Calculated properties

HSE06 run on VGaO4 (#65) finished: compression modulus = 209 GPa
HSE06 run on TaMoC2 (P-6m2) finished: compression modulus = 349 GPa
SevenNet-0 (machine-learned potential) run on Ba2Fe3O5 (Immm) finished: compression modulus = 94 GPa
r2SCAN run on Cu2Ge (#225) finished: compression modulus = 113 GPa
PET-OMAD-S+D3(BJ) (machine-learned potential) run on Al2Ga5As5Sb2 (#160) finished: compression modulus = 64 GPa
PBEsol run on PbSr5Te6 (#162) finished: compression modulus = 36 GPa
PET-MAD-S 1.6 (machine-learned potential) run on Pd2LaMg (#166) finished: compression modulus = 62 GPa
SevenNet-l3i5 (machine-learned potential) run on HgMg2SSe2 (#36) finished: compression modulus = 46 GPa
r2SCAN run on CuNiMg2 (#225) finished: compression modulus = 87 GPa
Stillinger-Weber (force field) run on Cd6S2SeTe3 (#8) finished: compression modulus = 49 GPa
SevenNet-l3i5 (machine-learned potential) run on B4P3As (#38), lattice parameters set to B4P3Sb values finished: compression modulus = 118 GPa
PBEsol run on Sc6Zn4CdSi (Cmmm) finished: compression modulus = 85 GPa